DFT results

Crystal, Space group, Theory, Result, observed
β-manganese(IV) oxide, -, r2SCANh, band gap calculated with the r2SCANh hybrid functional 1.50 eV, band gap 0.26 eV (β)
Br6KMnRu, No. 149, r2SCANh, band gap calculated with the r2SCANh hybrid functional 1.45 eV; difference between the direct and fundamental band gaps (r2SCANh) 0.04 eV, -
AsHMnO3, No. 4, r2SCANh, band gap calculated with the r2SCANh hybrid functional 4.43 eV; difference between the direct and fundamental band gaps (r2SCANh) 0.19 eV, -
CsCuF3, No. 15, r2SCANh, band gap calculated with the r2SCANh hybrid functional 3.50 eV; difference between the direct and fundamental band gaps (r2SCANh) 0.00 eV, -
SrCu2O3, Cmmm, r2SCANh, band gap calculated with the r2SCANh hybrid functional 2.31 eV; difference between the direct and fundamental band gaps (r2SCANh) 0.48 eV, -
Li6PdBr8, Fm-3m, r2SCANh, band gap calculated with the r2SCANh hybrid functional 1.73 eV; difference between the direct and fundamental band gaps (r2SCANh) 0.15 eV, -
Cu2MnS4V, No. 111, r2SCANh, band gap calculated with the r2SCANh hybrid functional 1.27 eV; difference between the direct and fundamental band gaps (r2SCANh) 0.23 eV, -
iron(II) carbonate, No. 15, r2SCANh, band gap calculated with the r2SCANh hybrid functional 2.66 eV, -
manganous acid, No. 1, r2SCANh, band gap calculated with the r2SCANh hybrid functional 3.46 eV; difference between the direct and fundamental band gaps (r2SCANh) 0.09 eV, -
La2MgVO6, P21/c, r2SCANh, band gap calculated with the r2SCANh hybrid functional 1.90 eV; difference between the direct and fundamental band gaps (r2SCANh) 0.00 eV, -
CsFeF3, C2/c, r2SCANh, band gap calculated with the r2SCANh hybrid functional 2.28 eV; difference between the direct and fundamental band gaps (r2SCANh) 0.01 eV, -
As4FeNa3Sr3, No. 186, r2SCANh, band gap calculated with the r2SCANh hybrid functional 1.51 eV; difference between the direct and fundamental band gaps (r2SCANh) 0.04 eV, -